Crystal & Symmetry & System & Functional & Remark & Result \\
\hline
FeCoPd2 & No. 139 & (100) slab, 7.5 Å thin film & hybrid DFT (HSE06) & doubtful: the cells may be in different spin or electronic states, so their differences needn't come from the stated change & E_vac − EF 4.4 eV \\
B1 InP & - & Ta on the In site (Ta(In)), 1 out of 16 & PET-OMat-S (machine-learned potential) & doubtful & substitution energy E_sub -0.9 eV \\
MoW2Pt6Cu3 & No. 65 & - & DFT (PBEsol) & - & formation energy from the elements -0.3 eV per atom \\
CsRbMgI4 & No. 107 & - & DFT (PBEsol) & - & formation energy from the elements -1.5 eV per atom \\
Be4B & No. 129 & (100) slab, 5.0 Å thin film & DFT (r2SCAN) & - & E_surf 2.2 J/m^2 \\
Rh2CoAl & No. 225 & - & DFT (r2SCAN) & - & largest local magnetic moment (spin contribution) 2.188 μ_B \\
Ni3AgSn3 & Cm & (010) surface, 6.1 Å film & WC & - & theoretical VBM–CBM gap 0.0 eV \\
In4N2PAs & No. 156 & neutral In vacancy (V(In)) (next to 4 N), 32 atoms/cell & hybrid DFT (HSE06) & - & density of electronic states g(E) within roughly 0.4 eV on either side of the Fermi level 0.258 states/eV per atom \\
WMoSSe3 & P2/m & Bi substituting for Se (site 3 of 3), 1 in 12 & optB86b-vdW & doubtful: the moment doesn't fit the electron count, so bands are partly filled on this k-mesh & total spin moment per cell 0.751 μ_B; largest local magnetic moment (spin contribution) 0.138 μ_B \\
Ag2AlF5 & No. 71 & - & DFT (PBEsol) & - & mean atomic volume 13 A^3/atom \\
Ca4RhPd3 & No. 123 & neutral Pd vacancy (V(Pd)) (site 3 of 3), relative to the pure elements, supercell of 32 atoms & DFT (r2SCAN) & - & formation energy 1.0 eV \\
La2Rh4GaSn3 & No. 21 & Pb on the Sn site (Pb(Sn)) (4-fold site), 1 out of 9 & BEEF-vdW & doubtful: it includes the strain energy of another functional's geometry & substitution energy E_sub 1.0 eV \\